With r2SCAN on HSE06 geometries, we obtain for a nearest-neighbor F_i–Be_Ga pair in hexagonal GaN (charge -1, spin 1/2, about Cs symmetry, nucleus: N with 4 Ga at 1.92 to 1.97 Å, 2.64 Å from the atom with the most spin) a ¹⁴N NQCC of -0.42 MHz and a Voronoi atomic spin population ρ of 0.079 electrons.

With r2SCAN on HSE06 geometries, we obtain for a nearest-neighbor Ge_Al–Ga_Al pair in 2H-AlN (charge 0, spin 1/2, about Cs symmetry, nucleus: N with 3 Al at 1.86 to 1.90 Å and 1 Ge at 1.97 Å, 1.97 Å from the atom with the most spin, mean of 2 alike) (remark: this charge is never the stable one) a ¹⁴N NQCC of 1.46 MHz and a Voronoi atomic spin population ρ of 0.148 electrons.